Crystal	System	Method	Remark	log10 of the uptake rate ratio of Ru(0001) to SiO2 at 150 °C	log10 of the uptake rate ratio of Ru(0001) to SiO2 at 250 °C	log10 of the uptake rate ratio of Ru(0001) to SiO2 at 350 °C
pair of bare Ru(0001) and, as its reference, amorphous SiO2 with 4.1 OH/nm²	initial uptake of pentakis(dimethylamido)tantalum with no inhibitor, precursor at 10 Pa	transition-state theory on r2SCAN+rVV10 (no better than guessing on published processes)	this method missed its lab check on sticking probabilities; first steps on ideal surfaces, not a film's selectivity; one patch of a glass that a learned potential made; the slab has a lower form; this approach missed its lab check on selectivity; uptake on Ru(0001) may be too high	0.0	0.0	0.0